Simulation summary

At the DFT-HSE06 level, La6CN2 (110) (P-1) (12.4 Å thin film) (remark: doubtful: the cells may differ in a second way, such as a distortion that only some of them made, so their differences needn't come from the stated change) shows a work function of 2.52 eV.

At the DFT-PBEsol level, Ca6AgGa5 (010) (Cmmm) (23.0 Å thin film) shows a work function of 3.29 eV.

At the DFT-HSE06 level, LaRu2SiAs (100) (I4mm) (6.3 Å thin film) shows a work function of 4.07 eV.

At the HSEsol level, a (11-20) surface slab of PdAgSn2 (thickness ≈ 10 Å, Ga substituted for the outermost Sn) shows a work function of 4.24 eV.

According to HSE12s, MnGaGe (001) (I4/mmm) (11.5 Å thin film) has a work function of 4.66 eV.

At the DFT-r2SCAN level, Ir2Ni (001) (I4/mmm) (5.4 Å thin film) shows a work function of 5.65 eV.

At the r2SCAN+SOC level, the (001) surface of ScGe3 (Cmcm) (3.8 Å film) shows a work function of 4.21 eV.

According to DFT-PBEsol, MnCo4Ni4 (100) (I4/mmm) (14.8 Å thin film) has a work function of 4.61 eV.